Within PBEsol+D3(BJ), orthorhombic AgAuTe(100) surface in Cmcm (8.8 Å thick film) is found to have an electron affinity of 4.15 eV.

Within r2SCAN, wurtzite GeC(10-10) surface in P63mc (H-terminated 11.3 Å slab) is found to have an electron affinity of 1.53 eV.